First-principles data

(110)-oriented ZnF2 surface, reaction Zn(acac)* + F* → Zn vacancy + ZnF(acac)(g) at a top Zn atom (originally bonded to 5 F), lateral cell area of 1.65 nm² by ωB97M-V//r²SCAN+rVV10 (remark: not checked against measurements) -> energy change on desorption of the etch product 3.75 eV
(100)-oriented HfF4 surface, reaction Hf(py)* + 4 F* → Hf vacancy + HfF4(py)(g) (py = pyridine) at a top Hf atom (originally bonded to 6 F), lateral cell area of 1.52 nm² by HSE06-D3(BJ)//r²SCAN+rVV10 (remark: not checked against measurements) -> energy change on desorption of the etch product 3.92 eV